Simulation summary

optB88-vdW//rev-vdW-DF2 run on reaction Rh(hfac)(CO)2* → Rh(CO)2* + hfac* on Rh(211) precovered with 5.6 NH per nm², 1.78 nm² cell, hfac: hexafluoroacetylacetonate (remark: the same calculation in rev-vdW-DF2 missed its lab check on clean surfaces' barriers; a lower path may have been missed; DFT didn't follow the whole path) finished: activation energy from the adsorbed reactant = 0.67 eV, ETS − E(gas-phase reactant) = -1.97 eV
r2SCAN+rVV10//rev-vdW-DF2 run on the reaction NbBr5* → NbBr4* + Br* on Si-terminated NbSi2(10-12) precovered with 13.7 Si per nm², 1.53 nm² cell (remark: the same calculation in rev-vdW-DF2 missed its lab check on clean surfaces' barriers; the surface itself rearranges; the layer has a lower arrangement that the search missed; the barrier may be too high, as the path starts above the reactants' lowest state) finished: activation energy from the adsorbed reactant = 0.65 eV
RPBE//rev-vdW-DF2 run on the reaction SiH3N(CH3)2* → N(CH3)2* + SiH3* on Si-terminated tetragonal WSi2(112) precovered with 6.4 Br per nm², 1.24 nm² cell (remark: the surface itself rearranges; the layer has a lower arrangement that the search missed; the reactant is unbound in this method, so this means little) finished: activation energy from the adsorbed reactant = 3.17 eV
RPBE//rev-vdW-DF2 run on decomposition of surface-bound CHC(O)CC(O)O to surface-bound CHC(O)CCO and oxygen adatom on Ir(100) finished: activation energy from the adsorbed reactant = 0.60 eV